adsorbed OH on the Al-terminated ZrAl3(110) slab in the D0₂₃ structure | r²SCAN+rVV10//rev-vdW-DF2 (remark: the same calculation in rev-vdW-DF2 missed its lab check) | formation energy relative to H2O(g) and H2(g): -1.80 eV
O interstitial near the interfaces of HfO2 on SiO2 on Si(110), 2.3 Å into the amorphous HfO2 from interface 3, the second interface of SiO2 with HfO2, bonded to 3 Hf + 1 O at charge 0, bonded to 2 Hf at charge -2, Fermi level at the VBM of Si, against O2 molecules | HSE06 (remark: one site in one model; not converged with the cell's size; not checked against measurements) | ΔE_f, charge state -2: -0.28 eV
CH2CHCH2 adsorbed on Al/Ir-terminated IrAl(110) precovered with 5.9 Al(CH3) per nm², 1.02 nm² cell | optB88-vdW//rev-vdW-DF2 (remark: the same calculation in rev-vdW-DF2 missed its lab check on clean surfaces) | formation energy relative to CH4(g) and H2(g): 4.06 eV
atomic N coadsorbed with Cp on Ir(111) (Cp preadsorbed at 1.9 per nm²), in-plane cell area 1.61 nm² | RPBE//rev-vdW-DF2 (remark: the same calculation in rev-vdW-DF2 missed its lab check on clean surfaces; the layer has a lower arrangement that the search missed) | formation energy relative to NH3(g) and H2(g): 0.97 eV
an O vacancy near the interface of HfO2 on GaAs(110), 4.2 Å into the amorphous HfO2 from interface 1, the upper (110) face of GaAs against HfO2, at a site bonded to 4 Hf, Fermi level at the VBM of GaAs, against O2 molecules | r2SCAN (remark: one site in one model; not converged with the cell's size; not checked against measurements) | ΔE_f, charge state +1: 6.54 eV
Sc on Hf's site near the interface of monoclinic HfO2(001) on amorphous SiO2, 1.1 Å into the monoclinic HfO2 from interface 2, at a site bonded to 7 O, Fermi level at the VBM of monoclinic HfO2, against hcp Sc and hcp Hf | HISS (remark: one site in one model; a hybrid's energy for a metal is a doubtful reference; not checked against measurements) | ΔE_f, charge state +1: 1.05 eV | ΔE_f, charge state 0: 2.93 eV | ΔE_f, charge state -1: 4.65 eV
adsorbed Ni(CH3CH(CH2)NCHCHNCH(CH3)CH3) fragment on the Al-terminated (100) facet of NiAl | r²SCAN+rVV10//rev-vdW-DF2 (remark: the same calculation in rev-vdW-DF2 missed its lab check) | formation energy ΔE_f with respect to solid nickel and gaseous CH4, NH3 and H2: 4.98 eV
AlCl2 adsorbed on Al/Cu-terminated η2-CuAl(001) (axes b < c < a) | r²SCAN+rVV10//rev-vdW-DF2 (remark: the same calculation in rev-vdW-DF2 missed its lab check) | formation energy, ΔE_form, using solid Al, HCl gas and H2 gas as references: -3.40 eV
adsorbed CH2CCH on the Mo–Si-terminated t-MoSi2(110) surface (t = tetragonal) | r²SCAN+rVV10//rev-vdW-DF2 (remark: the same calculation in rev-vdW-DF2 missed its lab check) | formation energy relative to CH4(g) and H2(g): 3.00 eV
AlCp adsorbed on Al/Ru-terminated RuAl(110) | rev-vdW-DF2 (remark: this method missed its lab check; an adsorbate's ring lies on the surface, and has nearly left its metal) | formation energy (against AlCp(g)): -2.99 eV | formation energy, ΔE_form, using solid Al, CH4 gas and H2 gas as references: 3.73 eV
interstitial O near the interface of SiO2 on 4H-SiC(11-20), 1.7 Å into the amorphous SiO2 from interface 1, bonded to 1 O + 1 Si at charge 0, bonded to 2 Si at charge -2, Fermi level at the VBM of 4H-SiC, against O2 molecules | HSE06 (remark: one site in one model; not checked against measurements) | ΔE_f, charge state 0: 0.75 eV
O vacancy near the interface of ZrO2/SiO2 on Si(001), 0.8 Å into the amorphous SiO2 from interface 3, the second interface of SiO2 with ZrO2, at a site bonded to 1 Si + 2 Zr, Fermi level at the VBM of Si, against O2 molecules | r2SCAN (remark: one site in one model; not checked against measurements) | ΔE_f, charge state +1: 6.17 eV | ΔE_f, charge state -1: 7.21 eV
OOH adsorbate on Ru(0001) predosed with 1.3 hfac per square nanometre, 1.59 nm² cell, hfac: hexafluoroacetylacetonate | optB88-vdW//rev-vdW-DF2 (remark: the same calculation in rev-vdW-DF2 missed its lab check on clean surfaces) | formation energy relative to H2O(g) and H2(g): 2.40 eV
atomic C adsorbed on Si-terminated tetragonal WSi2(112) precovered with 14.5 Si per nm², 1.24 nm² cell | rev-vdW-DF2 (remark: this method missed its lab check on clean surfaces; the search may have missed a lower arrangement of the layer) | formation energy relative to CH4(g) and H2(g): 0.93 eV
CHCHCHCCH adsorbate on the Co/Si-terminated CoSi2(110) facet | RPBE//rev-vdW-DF2 (remark: the same calculation in rev-vdW-DF2 missed its lab check) | formation energy relative to CH4(g) and H2(g): 6.77 eV
Zn on Al's site near the interface of amorphous Al2O3 on amorphous InGaZn4O7, 0.1 Å into the amorphous Al2O3 from interface 2, at a site bonded to 4 O, Fermi level at the VBM of amorphous InGaZn4O7, against hcp Zn and fcc Al | r2SCAN (remark: one site in one model; not checked against measurements) | ΔE_f, charge state -1: 6.36 eV